Heusler ScPd2Ga, (110) facet, 15.6 Å thick film; DFT (PBEsol); density of states within about 0.2 eV of the Fermi level 0.538 states/eV per atom
Co2Pt2Ni3 in C2/m, No. 12; HSE12s; density of states within about 0.2 eV of the Fermi level 0.302 states/eV per atom; spin polarisation near the Fermi level -33.55 %; largest spin moment on one atom 2.505 μB
NiAu2Zn in P4mm; r²SCAN+rVV10; density of states within about 0.2 eV of the Fermi level 0.373 states/eV per atom; mean Fermi velocity 6.733 10⁵ m/s
MnFe3Co in Imm2, No. 44, (110) facet, 7.9 Å thick film; HSE06 hybrid DFT; density of states within about 0.2 eV of the Fermi level 0.349 states/eV per atom; spin polarisation near the Fermi level -37.41 %; largest spin moment on one atom 3.740 μB
Mg4Ag3Sn in R-3m, No. 166, (11-20) facet, 11.8 Å thick film; r²SCAN+D3(BJ)-ATM+SOC; density of states within about 0.2 eV of the Fermi level 0.341 states/eV per atom
selenium in Pm-3m, No. 221, (111) facet, 16.1 Å thick film; DFT-LDA (remark: doubtful); density of states within about 0.2 eV of the Fermi level 0.548 states/eV per atom
Ba4Ga in I4/m, No. 87; SCAN+rVV10; density of states within about 0.2 eV of the Fermi level 0.860 states/eV per atom
Y3CBi in P63/mmc, No. 194, (10-10) facet, 5.8 Å thick film; DFT (PBEsol); density of states within about 0.2 eV of the Fermi level 0.972 states/eV per atom
HfCoSi in P4/nmm, No. 129, (100) facet, 7.4 Å thick film; DFT (PBEsol); density of states within about 0.2 eV of the Fermi level 0.732 states/eV per atom
ZrRuPdGa in I-4m2, No. 119, (100) facet, 8.4 Å thick film; DFT (PBEsol); density of states within about 0.2 eV of the Fermi level 0.554 states/eV per atom
tantalum ditelluride in R3m, No. 160, 2D sheet, 1 layer thick; r²SCAN+D3(BJ); density of states within about 0.2 eV of the Fermi level 0.885 states/eV per atom
BaMg, (101) slab, thickness ≈ 12 Å, Sr substituted for the outermost Ba; DFT (PBEsol); density of states within about 0.2 eV of the Fermi level 0.909 states/eV per atom
CoCu3 in P-6m2, No. 187, (11-20) facet, 6.2 Å thick film; HSE06 hybrid DFT (remark: doubtful: the cells may be in different spin or electronic states, so their differences needn't come from the stated change); density of states within about 0.2 eV of the Fermi level 0.276 states/eV per atom; spin polarisation near the Fermi level -6.33 %; largest spin moment on one atom 2.188 μB
YHf2Zr3N6 in C2/m, No. 12, (100) facet, 13.7 Å thick film; HSE06 hybrid DFT; density of states within about 0.2 eV of the Fermi level 0.227 states/eV per atom
C14 Laves phase Mg2Eu, (10-10) facet, 16.2 Å thick film; r2SCAN meta-GGA; density of states within about 0.2 eV of the Fermi level 0.929 states/eV per atom; spin polarisation near the Fermi level 23.75 %; largest spin moment on one atom 7.246 μB
LuNiAl2 in Cmcm; v2-sregTM; density of states within about 0.2 eV of the Fermi level 0.405 states/eV per atom
CoNi3Cu2 in P-3m1, No. 164, (0001) facet, 6.1 Å thick film; DFT (PBEsol); density of states within about 0.2 eV of the Fermi level 1.580 states/eV per atom; spin polarisation near the Fermi level -74.60 %; largest spin moment on one atom 1.859 μB
NbMoPt4 in Pmmm, No. 47; DFT (PBEsol); density of states within about 0.2 eV of the Fermi level 0.583 states/eV per atom
CaSc4Ga5 in P4/mmm, No. 123; DFT (PBEsol); density of states within about 0.2 eV of the Fermi level 0.509 states/eV per atom
TiNbSi4 in C2/m, No. 12, (001) facet, 14.3 Å thick film; r²SCAN+D3(BJ); density of states within about 0.2 eV of the Fermi level 0.427 states/eV per atom
ScZr2Ni2 in P4/mbm, No. 127, (100) facet, 3.6 Å thick film; DFT-LDA; density of states within about 0.2 eV of the Fermi level 1.458 states/eV per atom
dinickel silicide in P-62m, No. 189, (10-10) facet, 16.6 Å thick film; HSE03; density of states within about 0.2 eV of the Fermi level 0.320 states/eV per atom
Sn4BiTe5 in I4/m, No. 87, (110) facet, 14.1 Å thick film; DFT-LDA (remark: doubtful); density of states within about 0.2 eV of the Fermi level 0.452 states/eV per atom
Mg5Y in P4/mmm, No. 123, (101) facet, 6.7 Å thick film; TM (remark: doubtful); density of states within about 0.2 eV of the Fermi level 0.947 states/eV per atom
Pt2Cu3 in P42/m, No. 84, (001) facet, 7.6 Å thick film; r2SCAN meta-GGA; density of states within about 0.2 eV of the Fermi level 0.695 states/eV per atom
Sc2Zr2N3, (001) slab, film thickness ~11 Å, plane indexed on the ordered lattice, Sn replacing the outermost Zr atoms; HSE06 hybrid DFT; density of states within about 0.2 eV of the Fermi level 0.292 states/eV per atom
La3IrPd2Sn3 in P-62m, No. 189, (10-10) facet, 6.5 Å thick film; HSE06 hybrid DFT; density of states within about 0.2 eV of the Fermi level 0.358 states/eV per atom
PtPb2 in I4/mcm, No. 140; SOGGA; density of states within about 0.2 eV of the Fermi level 0.517 states/eV per atom
PdNiSb in F-43m, No. 216, (110) facet, 10.4 Å thick film; DFT (PBEsol); density of states within about 0.2 eV of the Fermi level 0.743 states/eV per atom
Ti3AlO in Cmcm, No. 63, (110) facet, 11.6 Å thick film; HSE06 hybrid DFT; density of states within about 0.2 eV of the Fermi level 0.502 states/eV per atom
IrPdGe2 in Pmn21, (100) surface, 5.4 Å film; OFR2; density of states within about 0.2 eV of the Fermi level 0.412 states/eV per atom
Cs2TaI6 in Fm-3m, No. 225, (111) facet, 19.7 Å thick film; DFT (PBEsol); density of states within about 0.2 eV of the Fermi level 0.948 states/eV per atom